Simulation summary

- LaHSe2 (P21/m): DFT-r2SCAN average Se-site bond length (first coordination sphere) 2.704 angstrom
- LiVSe3 (lithium vanadium selenide) (Cm): DFT-r2SCAN average Se-site bond length (first coordination sphere) 2.365 angstrom
- Ba4SnSiSe8 (Pm): DFT-r2SCAN average Se-site bond length (first coordination sphere) 2.393 angstrom
- BeZnCd4Se6 (Cm): DFT-r2SCAN average Se-site bond length (first coordination sphere) 2.518 angstrom
- Pb3Zn2Se5 (C2/m): DFT-PBEsol average Se-site bond length (first coordination sphere) 2.592 angstrom
- Ta2Se5 (C2/c): DFT-r2SCAN average Se-site bond length (first coordination sphere) 2.595 angstrom
- CaTi2Se5 (calcium titanium selenide) (C2): DFT-r2SCAN average Se-site bond length (first coordination sphere) 2.540 angstrom
- As3PSe6 (Pm): r²SCAN+D3(BJ) average Se-site bond length (first coordination sphere) 2.716 angstrom